Simulation summary

orthorhombic antipolar Hf<sub>0.5</sub>Zr<sub>0.5</sub>O<sub>2</sub> (space group No. 61, Pbca) containing barium on 6.25% of its cation sites and charge-balancing oxygen vacancies on 3.12% of its O sites, lattice-matched to the polar phase's (001) plane under -2% biaxial strain, own minimum-energy orientation, cation disorder from a single Hf<sub>15</sub>Zr<sub>15</sub>Ba<sub>2</sub>O<sub>62</sub> SQS
functional: r²SCAN+rVV10
average QTAIM atomic charge of Ba: 1.54 e
average QTAIM atomic charge of Hf: 2.72 e
average QTAIM atomic charge of Zr: 2.67 e
average QTAIM atomic charge of O: -1.35 e

polar Pca2₁ Hf<sub>0.5</sub>Zr<sub>0.5</sub>O<sub>2</sub> containing Ba on 3.12% of cation sites together with compensating O-site vacancies on 1.56% of O sites, lattice-matched to the polar phase's (111) plane under +1% biaxial strain, own minimum-energy orientation, cation disorder from a single Zr<sub>16</sub>Hf<sub>15</sub>BaO<sub>63</sub> SQS
functional: r²SCAN+rVV10
average QTAIM atomic charge of Ba: 1.53 e
average QTAIM atomic charge of Hf: 2.73 e
average QTAIM atomic charge of Zr: 2.68 e
average QTAIM atomic charge of O: -1.36 e